Calculated properties

| Compound | Space group | Functional | Remark | Enthalpy of formation [eV atom⁻¹] |
|---|---|---|---|---|
| ullmannite-type IrBiTe | - | HSE06 | - | -0.4 |
| AuCu5 | Cmmm, no. 65 | r2SCAN+D3(BJ)+SOC | doubtful: it includes the strain energy of another functional's geometry | 0.0 |
| In2Ga2STe5 | Cm, no. 8 | r2SCAN | - | -0.5 |
| Ta3Ti2Tl3 | Amm2, no. 38 | optB88-vdW | doubtful: it includes the strain energy of another functional's geometry | 0.4 |